Calculations on SnV4O12 [C2] with r²SCAN yield an index of refraction (polarization at polar angle 73° from z, azimuth 0° from x) of 1.848, a refractive index for light polarized along the b axis of 1.904 and an index of refraction (polarization at polar angle 17° from z, azimuth 180° from x) of 2.074.